First-principles data

DFT-PBEsol predicts that the (112̄0) facet of HgZnSeTe in P3m1, No. 156 (6.4 Å thick layer) has an electron affinity of 4.04 eV.

DFT (r2SCAN) gives the As_{P} defect (site 8 of 8) in γ-manganese tetraphosphide (substitution level 1/32) a lattice constant a of 5.110 Å, a lattice constant b of 10.53 Å, a lattice constant c of 10.89 Å, a mean distance from the doped site to its 4 nearest neighbours of 2.291 Å and a change in volume per atom of 0.728 %.

r²SCAN+SOC predicts that the (100) surface of ZrAuCu in I4mm (5.1 Å film) has a work function of 4.10 eV.

DFT-PBEsol gives the (100) facet of CsCdAs in P4/nmm, No. 129 (6.9 Å thick layer) a surface energy of 0.39 J/m2.

DFT (r2SCAN) gives the Ag_{Al} defect in B1 aluminium nitride (substitution level 1/27) a substitution energy of 8.46 eV.

MS1 predicts that a 2D sheet of Y₂CI₂ in P3̄m1, No. 164 (1 monolayer) has an electron affinity of 4.42 eV.

DFT-PBEsol predicts that Ca₂Mg₂CuSe₅ in Imm2, No. 44 has a volume of 21.6 Å³/atom.

DFT (r2SCAN) predicts that the Au_{Mn} defect in MnFe₃Se₄ in P4̄2m, No. 111 (substitution level 1/4) (remark: doubtful: the average over energy may be far from the value at the Fermi level itself, and can even change the other way) has a density of states within about 0.4 eV of the Fermi level of 0.451 states/eV per atom and a spin polarisation near the Fermi level of -32.18 %.

PBEsol+DMFT predicts that C54 TiSi2 in Fddd has a largest lasting moment of a d shell in the paramagnet of 0.076 μB, a largest instantaneous moment of a d shell of 1.637 μB and a mass enhancement of the quasiparticles of 1.094.

vdW-DF2 gives a neutral Rb vacancy in Cs2RbK2CuSb2 in R-3m (32-atom cell) a net spin moment of the cell of 0.995 μB and a largest spin moment on one atom of 0.035 μB.

WC gives the (110) surface of LaPt in Fm-3m (16.8 Å film) (remark: doubtful: it includes the strain energy of another functional's geometry) a surface energy of 1.12 J/m2.

DFT-PBEsol gives Al₃PAs₂ in Imm2, No. 44 a lattice constant a of 3.966 Å, a lattice constant b of 11.90 Å, a lattice constant c of 5.609 Å, a density of 3.284 g/cm³, a mean distance to the nearest neighbour of 2.401 Å and a mean distance from P to its 4 nearest neighbours of 2.381 Å.

rVV10 predicts that a 2D sheet of Mo₂S₃Te in P2/m, No. 10 (1 monolayer) has a calculated smallest direct gap of 1.407 eV.

DFT-PBEsol predicts that the Cᵢ⁰ defect in WMo₈ in I4/mmm, No. 139 (in the tungsten-rich limit, using a cell of 27 atoms) has a defect formation energy of 1.68 eV.

DFT (r2SCAN) predicts that the V_{Sr}⁰ defect in SrCo₂Zn₃ in P6/mmm, No. 191 (36-atom cell, μ_i = μ_i(pure element)) has a defect formation energy of 1.04 eV.

DFT (r2SCAN) predicts that the V_{N}⁰ defect (site 8 of 8) in YSc₅Ga₂N₈ in Cm, No. 8 (48-atom cell, μ_i = μ_i(pure element)) has a defect formation energy of 4.27 eV.

DFT-PBEsol gives Mg₃ZnGa₄ in Immm, No. 71 a bulk modulus of 53 GPa.

PET-MAD-S 1.6 (machine-learned potential) gives Y₃Cu₂Ag in P4/mmm, No. 123 a bulk modulus of 69 GPa.

DFT (r2SCAN) gives a film, in (101̄1) orientation, of W₃Te₄ (approx. thickness 14 Å, Se instead of the outermost Te) a work function of 4.94 eV.

DFT (r2SCAN) predicts that VCu in Pmma, No. 51 has a density of states within about 0.4 eV of the Fermi level of 0.818 states/eV per atom.

PET-OMat-S (machine-learned potential) predicts that MgAgBi in F4̄3m, No. 216 has a shear modulus (Hill average) of 15.02 GPa, a Young's modulus (Hill average) of 40.97 GPa, an elastic constant C11 of 63.51 GPa, an elastic constant C12 of 43.35 GPa, an elastic constant C44 of 19.63 GPa and a Poisson's ratio (Hill average) of 0.364.

DFT (r2SCAN) gives BaSrSnTe3 in C2 a mean electron mass of 0.27 m_e.

r²SCAN+rVV10 predicts that Ti2NbB4 in Immm has a density of states within about 0.4 eV of the Fermi level of 0.284 states/eV per atom.

hybrid DFT (HSE06) gives the (110) facet of InAl₂As₃ in Cmc2₁, No. 36 (12.3 Å thick layer) a surface energy of 0.62 J/m2.

hybrid DFT (HSE06) predicts that the Ge_{Zn} defect (site 2 of 2) in 4H-zinc monosulfide (substitution level 1/16) has a calculated widest gap near the Fermi level of 1.742 eV and a calculated gap between filled and empty levels of 1.742 eV. In experiments on undoped ZnS (4H, P63mc), the band gap is 3.85 eV.

DFT (r2SCAN) gives Rb₃Ag₃SbSe₈ in P1, No. 1 (near configuration) a shortest distance between the two Sb atoms of 2.744 Å.

r²SCAN+SOC gives Ba₃SnN in P6₃/mmc, No. 194 (remark: doubtful: it includes the strain energy of another functional's geometry) an energy of formation of -0.74 eV/atom.

hybrid DFT (HSE06) gives Br substituting for O (site 1 of 2) in Cu4O3 in I41/amd (1 in 12) a density of states within about 0.4 eV of the Fermi level of 0.104 states/eV per atom, a spin polarisation near the Fermi level of -50.42 %, a net spin moment of the cell of 6.999 μB and a largest spin moment on one atom of 0.723 μB.

r²SCAN+rVV10 gives the (001) facet of trihafnium tetranitride in C2/m, No. 12 (10.8 Å thick layer) a surface energy of 1.70 J/m2.

MACE-MPA-0+D3(BJ) (machine-learned potential) predicts that InBiTe in Pnma, No. 62 (remark: doubtful: it relaxed to a cell whose proportions differ from the given one's by over 8%) has a bulk modulus of 23 GPa.

MS1 gives Fr₂PdH₆ in Fm3̄m, No. 225 (remark: doubtful: it includes the strain energy of another functional's geometry) an energy of formation of -0.28 eV/atom.

DFT-PBEsol predicts that a film, in (001) orientation, of ScZr₂Fe (~8 Å thick, indexed on the ordered crystal's axes) has a work function of 3.77 eV.